Simulation summary

Crystal	Space group	System	Functional	Remark	Result
2H-AlN	-	boron–yttrium defect pair (B_Al–Y_Al), charge -1, spin 1/2, about Cs symmetry, nucleus: Y with 5 N at 2.16 to 2.62 Å, part of the defect, 3.17 Å from the atom with the most spin	r2SCAN on HSE06 geometries	-	N↑ − N↓ in the atom's Voronoi cell 0.026 electrons
monoclinic HfO2, space group P21/c, with La on 9.38% and V on 9.38% of cation sites	-	stress-free, Hf26La3V3O64 SQS supercell, one configuration	r2SCAN+rVV10	-	average Bader charge per La atom 2.14 e; average Bader charge per Hf atom 2.72 e; average Bader charge per V atom 2.36 e; average Bader charge per O atom -1.32 e
beta-Ga2O3	C2/m	molybdenum replacing gallium, charge +1, spin 1, on the Ga site with 6 O at a mean 2.00 Å, about C1 symmetry, nucleus: Ga with 6 O at 1.92 to 2.13 Å, 3.16 Å from the atom with the most spin	r2SCAN on HSE06 geometries	the isotropic part lacks core polarization; in a test radical the isotropic part was over 25% off the all-electron value	gallium-69 contact hyperfine constant 61.1 MHz; Ga-69 dipolar hyperfine constant A_dip (A∥ = A_iso + 2A_dip) 1.24 MHz
amorphous InGaZnO4 (cooled at 3 K/ps)	-	O vacancy with one H 4.1 Å away (charge 0; as H on metal; the missing O was bonded to 1 In, 1 Ga and 1 Zn; the metals nearest to the vacant site are In at 2.2 Å, Zn at 2.3 Å, In at 2.5 Å, Zn at 2.5 Å and Zn at 3.2 Å)	HSE06 on r2SCAN geometries	not checked against measurements; a learned potential made the glass; the structure isn't a minimum in HSE06; it may ionize in a larger cell; this form is never the stable one in HSE06	root-mean-square width of the entire electron spin resonance spectrum arising from indium, gallium and hydrogen hyperfine interactions 265.5 mT; rms width of the whole ESR spectrum from In, Ga and H hyperfine coupling with the dominant nucleus omitted 71.1 mT; effective fraction of the ~170-atom cell over which the spin is delocalised (participation ratio) 0.060